PBEsol run on monoclinic Ge3SiO8 [P2/m, monoclinic] finished: direction-averaged optical dielectric constant = 4.179, static refractive index n(0) averaged over directions = 2.044